At the GGA-PBEsol level, the Pd_{Ni} defect in NiSi (space group Pnma) (remark: not checked against measurements) shows a relative formation energy of Pd (most stable site = 0) under extreme Ni-rich conditions, at which a native defect forms at no energy cost of 0.29 eV, a relative formation energy of Pd (most stable site = 0) under extreme Si-rich conditions, at which a native defect forms at no energy cost of 0.00 eV and a formation energy relative to the most stable Pd site, at the midpoint of the chemical potential range of 0.00 eV.

According to GGA-PBEsol, the Pd_{Si} defect in TiSi2 (space group Fddd) (a shortest, b intermediate, c longest) (remark: not checked against measurements) has a relative formation energy of Pd (most stable site = 0) under extreme Ti-rich conditions, at which a native defect forms at no energy cost of 0.00 eV, a relative formation energy of Pd (most stable site = 0) under extreme Si-rich conditions, at which a native defect forms at no energy cost of 4.05 eV and a formation energy relative to the most stable Pd site, at the midpoint of the chemical potential range of 1.41 eV.

According to RPBE, Pd on Al's site in RuAl (space group Pm-3m) (remark: not checked against measurements) has a relative formation energy of Pd (most stable site = 0) under extreme Ru-rich conditions, at which a native defect forms at no energy cost of 1.05 eV, a relative formation energy of Pd (most stable site = 0) under extreme Al-rich conditions, at which a native defect forms at no energy cost of 3.14 eV and a formation energy relative to the most stable Pd site, at the midpoint of the chemical potential range of 2.09 eV.

According to r²SCAN, the Pd_{Co} defect in CoSi2 (space group Fm-3m) (remark: not checked against measurements) has a relative formation energy of Pd (most stable site = 0) under extreme Co-rich conditions, at which a native defect forms at no energy cost of 0.00 eV, a relative formation energy of Pd (most stable site = 0) under extreme Si-rich conditions, at which a native defect forms at no energy cost of 0.00 eV and a formation energy relative to the most stable Pd site, at the midpoint of the chemical potential range of 0.00 eV.